Simulation summary

When a Mo_Hf center in monoclinic HfO2 [P2_1/c] (net spin moment: 2 μB for charge 0, 3 μB for charge -1) is calculated with HSE (remark: such values missed their lab check), the Franck–Condon relaxation energy in charge state 0 after a vertical transition from charge state -1 is 1.32 eV, the electron–phonon coupling strength (Huang–Rhys factor) in charge state 0, from the geometry of charge state -1 is 31, the accepting-mode phonon energy ħΩ for charge state 0, along the 0/-1 configuration coordinate is 37 meV, the Franck–Condon relaxation energy in charge state -1 after a vertical transition from charge state 0 is 1.43 eV, the electron–phonon coupling strength (Huang–Rhys factor) in charge state -1, from the geometry of charge state 0 is 41 and the accepting-mode phonon energy ħΩ for charge state -1, along the 0/-1 configuration coordinate is 30 meV.